First-principles data

| Crystal | Symmetry | Case | Functional | E_f [eV] |
|---|---|---|---|---|
| YIn6GaN8 | P-42m, no. 111 | V_N⁰ defect (next to 3 In and 1 Y), 32-site supercell, all Δμ = 0 relative to the elemental phases | DFT-PBEsol | 1.59 |